Simulation summary

| formula | symmetry | theory | result |
|---|---|---|---|
| ZnHgMg2SeS3 | Cm | DFT (PBEsol) | mean nearest-neighbour (NN) distance of selenium for a coordination number of 4 2.544 angstrom; mean nearest-neighbour (NN) distance of sulfur for a coordination number of 4 2.446 angstrom |
| HfSe3 | P21/m | rVV10 | mean nearest-neighbour (NN) distance of selenium for a coordination number of 4 2.780 angstrom |
| Mg2Cd2TeSe3 | C2 | HSE06 hybrid DFT | mean nearest-neighbour (NN) distance of selenium for a coordination number of 4 2.631 angstrom; mean nearest-neighbour (NN) distance of tellurium for a coordination number of 4 2.788 angstrom |
| Hg3CdS2TeSe | Amm2 | r2SCAN meta-GGA | mean nearest-neighbour (NN) distance of selenium for a coordination number of 4 2.691 angstrom |